Calculated properties

Crystal	Space group	Functional	Result
Au4LaSn6	I-42m, No. 121	DFT (r2SCAN)	Vzz(Au) -5.61 ×10²¹ V/m²; η of the EFG at Au 0.32
CrPtB	Cmcm	DFT (r2SCAN)	Vzz(B) 0.45 ×10²¹ V/m²; B quadrupolar coupling constant CQ (absolute value) 0.437 MHz; highest NQR transition frequency for B 0.227 MHz